First-principles data

ZnCaCd₂Mg₂O₆ in Cm by PBEsol (remark: doubtful: the cell and its end members may not have kept one structure) -> energy of mixing ΔE_mix (reference states: MgCdZnO₃ and MgCdCaO₃, both in space group Cm) 18.36 meV/atom